Formula & System & Functional & Remark & Result \\
\hline
an isolated pair of neutral Mo and Cs atoms & lowest electronic state found, spin-unrestricted & scalar-relativistic CCSD(T) & unlike r2SCAN's & net number of unpaired spins at a separation of 1.2 Å 1 \\
isolated system of one neutral helium atom and one neutral indium atom & lowest electronic state found, spin-unrestricted & scalar-relativistic PBE0 & unlike r2SCAN's & net number of unpaired spins at a separation of 0.35 Å 1; net number of unpaired spins at a separation of 0.4 Å 1; net number of unpaired spins at a separation of 0.6 Å 1 \\
isolated system of one neutral sodium atom and one neutral silicon atom & lowest electronic state found, spin-unrestricted & scalar-relativistic LDA & unlike r2SCAN's & net number of unpaired spins at a separation of 1.2 Å 1; net number of unpaired spins at a separation of 1.3 Å 1 \\
isolated system of one neutral chromium atom and one neutral molybdenum atom & lowest electronic state found, spin-unrestricted & scalar-relativistic r²SCAN & - & net number of unpaired spins at a separation of 0.7 Å 0.00; net number of unpaired spins at a separation of 0.8 Å 0.00; net number of unpaired spins at a separation of 0.9 Å 0.00; net number of unpaired spins at a separation of 1 Å 0.00; net number of unpaired spins at a separation of 1.1 Å 0.00 \\
isolated system of one neutral boron atom and one neutral lanthanum atom & lowest electronic state found, spin-unrestricted & scalar-relativistic r²SCAN & - & net number of unpaired spins at a separation of 1.2 Å 0.00; net number of unpaired spins at a separation of 1.3 Å 0.00; net number of unpaired spins at a separation of 1.4 Å 0.00; net number of unpaired spins at a separation of 1.5 Å 0.00; net number of unpaired spins at a separation of 1.6 Å 0.00; net number of unpaired spins at a separation of 1.8 Å 0.00 \\
isolated system of one neutral silicon atom and one neutral sulfur atom & lowest electronic state found, spin-unrestricted & scalar-relativistic r²SCAN & - & net number of unpaired spins at a separation of 0.9 Å 0.00; net number of unpaired spins at a separation of 1 Å 0.00; net number of unpaired spins at a separation of 1.1 Å 0.00; net number of unpaired spins at a separation of 1.2 Å 0.00; net number of unpaired spins at a separation of 1.3 Å 0.00; net number of unpaired spins at a separation of 1.4 Å 0.00 \\
isolated system of one neutral sulfur atom and one neutral ruthenium atom & lowest electronic state found, spin-unrestricted & scalar-relativistic CCSD(T) & unlike r2SCAN's & net number of unpaired spins at a separation of 1.2 Å 0.00; net number of unpaired spins at a separation of 1.6 Å 0.00 \\
isolated system of one neutral boron atom and one neutral cesium atom & lowest electronic state found, spin-unrestricted & scalar-relativistic r²SCAN & - & net number of unpaired spins at a separation of 0.2 Å 0.00; net number of unpaired spins at a separation of 0.25 Å 0.00; net number of unpaired spins at a separation of 0.3 Å 0.00; net number of unpaired spins at a separation of 0.35 Å 2; net number of unpaired spins at a separation of 0.4 Å 2; net number of unpaired spins at a separation of 0.6 Å 2 \\
isolated system of one neutral carbon atom and one neutral molybdenum atom & lowest electronic state found, spin-unrestricted & scalar-relativistic CCSD(T) & unlike r2SCAN's & net number of unpaired spins at a separation of 0.7 Å 0.00; net number of unpaired spins at a separation of 0.9 Å 4 \\
an isolated pair of neutral Se and Cd atoms & lowest electronic state found, spin-unrestricted & scalar-relativistic LDA & unlike r2SCAN's & net number of unpaired spins at a separation of 0.4 Å 2 \\
pair of neutral Xe atoms in vacuum & lowest electronic state found, spin-unrestricted & scalar-relativistic r²SCAN & - & net number of unpaired spins at a separation of 2.6 Å 0.00; net number of unpaired spins at a separation of 2.8 Å 0.00; net number of unpaired spins at a separation of 3 Å 0.00; net number of unpaired spins at a separation of 3.25 Å 0.00; net number of unpaired spins at a separation of 3.5 Å 0.00; net number of unpaired spins at a separation of 3.75 Å 0.00 \\
pair of neutral O atoms in vacuum & lowest electronic state found, spin-unrestricted & scalar-relativistic r²SCAN & spin-contaminated, so the true ground state's may differ & net number of unpaired spins at a separation of 0.25 Å 2 \\
isolated system of one neutral zinc atom and one neutral antimony atom & lowest electronic state found, spin-unrestricted & scalar-relativistic r²SCAN & spin-contaminated, so the true ground state's may differ & net number of unpaired spins at a separation of 0.35 Å 1 \\
an isolated pair of neutral Cl and Ir atoms & lowest electronic state found, spin-unrestricted & scalar-relativistic r²SCAN & - & net number of unpaired spins at a separation of 0.7 Å 0.00; net number of unpaired spins at a separation of 0.8 Å 0.00; net number of unpaired spins at a separation of 0.9 Å 2; net number of unpaired spins at a separation of 1 Å 2; net number of unpaired spins at a separation of 1.1 Å 2; net number of unpaired spins at a separation of 1.2 Å 2 \\
isolated system of one neutral silicon atom and one neutral tantalum atom & lowest electronic state found, spin-unrestricted & scalar-relativistic LDA & unlike r2SCAN's & net number of unpaired spins at a separation of 1.4 Å 1; net number of unpaired spins at a separation of 1.5 Å 1; net number of unpaired spins at a separation of 1.6 Å 1; net number of unpaired spins at a separation of 1.8 Å 1; net number of unpaired spins at a separation of 2.2 Å 1 \\
isolated system of one neutral manganese atom and one neutral antimony atom & lowest electronic state found, spin-unrestricted & scalar-relativistic r²SCAN & - & net number of unpaired spins at a separation of 1 Å 2; net number of unpaired spins at a separation of 1.1 Å 2; net number of unpaired spins at a separation of 1.2 Å 4; net number of unpaired spins at a separation of 1.3 Å 6; net number of unpaired spins at a separation of 1.4 Å 6; net number of unpaired spins at a separation of 1.5 Å 6 \\